Calculated properties

| Formula | Case | Theory | Minimum N-Al distance from the solute [Å] | Minimum N-Ni distance from the solute [Å] | Q_Bader(N solute) [e] | Atomic volume of the N solute (Voronoi) [Å3] |
|---|---|---|---|---|---|---|
| interstitial N at the Σ5 (310)[001] symmetric tilt grain boundary in CsCl-type NiAl | most stable site, one solute atom per 0.78 nm² | DFT (r2SCAN) | 1.80 | 2.03 | -2.16 | 9.5 |